Simulation summary

Q: What does rev-vdW-DF2 give for subsurface interstitial O under the Ru(10-11) surface (1.5 O atoms/nm², most stable site up to 2.15 Å deep) (remark: this method missed its lab check on pure metals)?
A: The reaction energy for H2O(g) → O(absorbed) + H2(g) (negative if exothermic) is 2.45 eV and the E_rel with respect to O_ads is 3.13 eV.

Q: What does BEEF-vdW on rescaled rev-vdW-DF2 geometries give for subsurface interstitial C under the Ni/Si-terminated NiSi(010) surface (axes b < a < c, 1.7 C atoms/nm², most stable site up to 2.15 Å deep) (remark: the same calculation in rev-vdW-DF2 missed its lab check on pure metals; a host atom moved far off its site)?
A: The carbon absorption energy from CH4 gas with release of 2 H2 to the gas phase (positive = endothermic) is 2.52 eV and the E_rel with respect to C_ads is 0.69 eV.

Q: What does BEEF-vdW on rescaled rev-vdW-DF2 geometries give for a subsurface B interstitial in RuAl(110) (Al/Ru termination) (B coverage of 1.3 atoms/nm², most favorable site at most 2.15 Å beneath the surface) (remark: the same calculation in rev-vdW-DF2 missed its lab check on pure metals)?
A: The incorporation energy of B with μ_B = E(BH3) − 3/2 E(H2) (gas-phase molecules, negative when exothermic) is -0.52 eV and the E_rel with respect to B_ads is 0.51 eV.

Q: What does BEEF-vdW on rescaled rev-vdW-DF2 geometries give for interstitial C in the W(100) subsurface (C coverage of 1.2 atoms/nm², most favorable site at most 2.15 Å beneath the surface) (remark: the same calculation in rev-vdW-DF2 missed its lab check on pure metals)?
A: The carbon absorption energy from CH4 gas with release of 2 H2 to the gas phase (positive = endothermic) is 1.87 eV and the E_rel with respect to C_ads is 2.04 eV.

Task: estimate the BEEF-vdW on rescaled rev-vdW-DF2 geometries result for subsurface interstitial H under the Rh(100) surface (1.7 H atoms/nm², most stable site 2.15 to 4.3 Å deep).
Answer: hydrogen absorption energy E_abs referenced to gas-phase 1/2 H2 (negative values are exothermic) 0.44 eV